Q: What does PBE+D3(BJ)+SOC give for tetragonal PbHgNa₂Li₄ (space group P4/mmm) ((001) in-plane biaxial strain of +1.6%, no out-of-plane cell relaxation)?
A: The calculated bandgap energy is 0.00 eV.

Q: What does revTPSS give for orthorhombic ZnPt₃O₆ (space group Cmmm) (uniaxial strain ∥ [100]: +0.5%)?
A: The calculated bandgap energy is 0.38 eV.

Task: estimate the B3LYP result for tetragonal GeSi₃ (space group P-4m2) ((100) biaxial strain, ε = +3%).
Answer: calculated bandgap energy 1.47 eV

Q: What does GW (G₀W₀@PBE) give for rhombohedral Cu₃AgO₂ (space group R-3m) (16 GPa) (remark: doubtful: the step to a band edge, which was taken from another method's bands, may not hold here)?
A: The calculated bandgap energy is 0.97 eV.

Q: What does WC give for a nanosheet of InBiSeTe₂?
A: The calculated bandgap energy is 0.60 eV.

Task: estimate the HSE06@PBE result for tetragonal TaRbCs₂O₈ (space group I-42m).
Answer: calculated bandgap energy 5.90 eV

Q: What does PBE+D3(BJ) give for orthorhombic Tl₂CuSr₂O₆ (space group Cmce)?
A: The calculated bandgap energy is 0.00 eV.

Q: What does HSE06@PBE give for a sheet of InGa5Te5Se (+2.25% biaxial strain in its plane)?
A: The calculated bandgap energy is 1.75 eV.

Q: What does DFT-PBEsol give for tetragonal SnCdCs₂Cl₆ (space group P4/mmm) (remark: doubtful: the gap is so narrow that the bands may be crossed or inverted)?
A: The calculated bandgap energy is 0.09 eV.

Q: What does DFT-PBE give for TiWN2 (space group R-3m) (at 1.5 GPa)?
A: The calculated bandgap energy is 0.00 eV.

Q: What does DFT-r2SCAN give for orthorhombic AgYSTe (space group Pmm2) ((001) biaxial strain, ε = +2%)?
A: The calculated bandgap energy is 0.40 eV.

Q: What does DFT-PBEsol give for cubic SnNiAg₂ (space group F-43m) (uniaxial strain ∥ [001]: -0.5%)?
A: The calculated bandgap energy is 0.00 eV.

Task: estimate the DFT-HSE06 result for cubic SrF₂ (space group Fm-3m).
Answer: calculated bandgap energy 8.80 eV

Q: What does HSE06@PBE give for wurtzite MgTe ((10-10) biaxial strain, ε = +3%)?
A: The calculated bandgap energy is 2.79 eV.
When unstrained MgTe (β, wurtzite, P63mc) is measured, the band gap is 3.49 eV (direct).

Task: estimate the HSE06@PBE result for trigonal GaInP₂ (space group P3m1) (uniaxial strain ∥ [1-100]: -3%).
Answer: calculated bandgap energy 1.21 eV
Experimentally, unstrained GaInP2 (phase not stated) has a band gap of 1.8 eV.

Q: What does DFT-PBEsol give for PdNiTe2Se2 (space group P2/m)?
A: The calculated bandgap energy is 0.00 eV.

Task: estimate the DFT-HSE06 result for wolframite-type TaScO₄ (space group P2/c) ((001) in-plane biaxial strain of -4.5%, no out-of-plane cell relaxation).
Answer: calculated bandgap energy 5.79 eV

Q: What does PBEsol+D3(BJ)-ATM give for trigonal Al₂PAs (space group P3m1) (+2.4% shear, axes [0001] and [1-100])?
A: The calculated bandgap energy is 1.47 eV.

Task: estimate the r2SCAN+rVV10 result for tetragonal Al₂LuYO₆ (space group I-42m).
Answer: calculated bandgap energy 4.36 eV

Task: estimate the r2SCAN+rVV10 result for trigonal VWS₂Se₂ (space group P3m1) (1.5 GPa).
Answer: calculated bandgap energy 0.00 eV

Task: estimate the DFT-PBE result for orthorhombic Zn₄S₂SeTe (space group Pmm2) ((010) biaxial strain, ε = -3%).
Answer: calculated bandgap energy 1.11 eV

Q: What does PBE0@PBE give for rhombohedral Zr₂HgCdS₆ (space group R32) ((0001) biaxial strain, ε = -0.8%)?
A: The calculated bandgap energy is 2.64 eV.

Q: What does GFN1-xTB (tight binding) give for tetragonal Zr₃HfSe₈ (space group P-4m2) (1 GPa)?
A: The calculated bandgap energy is 0.46 eV.

Task: estimate the PBE+D3(BJ) result for orthorhombic AlGaZnO₄ (space group Imma) ((001) biaxial strain, ε = +1.2%).
Answer: calculated bandgap energy 3.16 eV